Task: estimate the HSEsol result for TiMoTaC3 (space group P3m1) (-2% uniaxial strain along [0001]).
Answer: theoretical band-gap energy 0.0 eV

Task: estimate the DFT-r2SCAN result for WPd2Ni2 (space group C2/m).
Answer: cell volume per atom 13 Å³/atom

Task: estimate the DFT (LDA) result for rhombohedral PtZr3S6Se2 (space group R-3m) (remark: doubtful: the gap is so narrow that the bands may be crossed or inverted).
Answer: theoretical band-gap energy 0.1 eV

Q: What does DFT-r2SCAN give for Ba2In7Sn (space group P-4m2)?
A: The cell volume per atom is 31 Å³/atom.

Task: estimate the DFT-PBEsol result for cubic intermetallic NbW2 (space group Fd-3m).
Answer: bulk modulus K 261 GPa

Q: What does HSE06+D3(BJ) give for C18H10Se4 (space group P-1)?
A: The theoretical band-gap energy is 1.0 eV.

Q: What does rVV10 give for triclinic C6H22Br4N2Sn (space group P-1) (under 4 GPa pressure) (remark: without LO-TO splitting)?
A: The top zone-centre optical mode is 3145 cm^-1.

Q: What does DFT (LDA) give for rhombohedral CdAlSbTe (space group R3m)?
A: The formation energy is -0.2 eV/atom.

Q: What does WC give for CdCr2GeO6 (space group R3) (on the lattice of CdCr2SnO6)?
A: The max. atomic spin moment m_s is 2.628 Bohr magnetons.

Task: estimate the rev-vdW-DF2 result for monoclinic PNO2F6 (space group C2/m) (+2% (001) biaxial strain, out-of-plane dimension fixed).
Answer: theoretical lowest direct band-gap energy E_dir 3.189 eV

Q: What does DFT-PBEsol give for Pt12CoNi2 (space group I4/m)?
A: The formation energy is 0.0 eV/atom.

Task: estimate the N12 result for orthorhombic BaInGaO4 (barium indium gallium oxide) (space group Imma).
Answer: theoretical lowest direct band-gap energy E_dir 1.929 eV

Q: What does DFT-HSE06 give for PtAsS (space group P213)?
A: The theoretical band-gap energy is 0.0 eV.

Task: estimate the DFT-PBEsol result for orthorhombic Zr3Bi2As (zirconium bismuth arsenide) (space group Cmcm) (remark: without LO-TO splitting).
Answer: top zone-centre optical mode 222 cm^-1

Task: estimate the r2SCAN+rVV10 result for TaTiPtSe6 (space group Cm) (at 0.5 GPa).
Answer: lattice parameter along the a axis 13.47 Å, b 3.589 Å, c-axis lattice parameter 8.658 Å, mass density 7.448 g/cm^3, mean distance to the closest neighbouring atom 2.520 Å and shortest Ti–neighbor distance in the first coordination shell 2.523 Å

Q: What does DFT-r2SCAN give for tetragonal SrCu2O2 (strontium copper oxide) (space group I41/amd) (+2.25% [110] uniaxial strain)?
A: The conduction-band effective mass is 0.36 m₀.

Q: What does rVV10 give for monoclinic HfMnSe4 (hafnium manganese selenide) (space group C2/m)?
A: The bulk modulus K is 35 GPa.

Q: What does PET-OMAD-S (machine-learned potential) give for orthorhombic Ca2AgAuAs2 (calcium silver gold arsenide) (space group Amm2)?
A: The cell volume per atom is 22 Å³/atom.

Task: estimate the SCAN+rVV10 result for tetragonal Sr2CuO2Cl2 (SCOC) (space group I4/mmm).
Answer: D(E) averaged from about 0.2 eV below to about 0.2 eV above E_F 0.119 states/eV per atom

Q: What does DFT-r2SCAN give for tetragonal Sr2CaNAs (space group P4/mmm)?
A: The lattice parameter along the a axis is 5.097 Å, the c-axis lattice parameter is 4.775 Å, the mass density is 4.072 g/cm^3 and the mean distance to the closest neighbouring atom is 2.673 Å.

Task: estimate the PBEsol0 result for Mg2Zn2Se3Te (space group P3m1) (on the lattice of Cd2Zn2Se3Te).
Answer: theoretical lowest direct band-gap energy E_dir 2.147 eV

Q: What does DFT-r2SCAN give for tetragonal Sr4Hf3O10 (strontium hafnium oxide) (space group I4/mmm) (under 5 GPa pressure)?
A: The volumetric change is -2.938 %.

Task: estimate the DFT-r2SCAN result for orthorhombic Ta2SiGe (space group Pmc21).
Answer: cell volume per atom 16 Å³/atom

Task: estimate the DFT-r2SCAN result for tetragonal YbFe2Ge2 (ytterbium iron germanide) (space group I4/mmm) (ferromagnetic order).
Answer: formation energy -0.4 eV/atom